Computed values

crystal & system & functional & remark & ΔBE(Zn 2p) relative to the Zn mean in the defect-free film [eV] \\
\hline
a-InGaZnO$_4$ at a low density of 5.53 g/cm³ & Zn atom (neighbours O at 1.93, 1.95, 1.98 and 2.00 Å; nearest metal Ga at 2.72 Å), pristine, quenched model 7 & r2SCAN ΔSCF & not checked against measurements; a learned potential made the glass & 0.04 \\